few-layer WSe2 (N = 6) with AbA BcB CaC BcB AbA BcB stacking, sites lettered from the bottom, anions in capitals by r2SCAN+rVV10 → lattice constant (fixed at the monolayer value) 3.303 Å, electrostatic potential step Δφ across the slab (vacuum above minus below) -49.1 mV, out-of-plane polarization P_2D (positive upward) -0.435 pC/m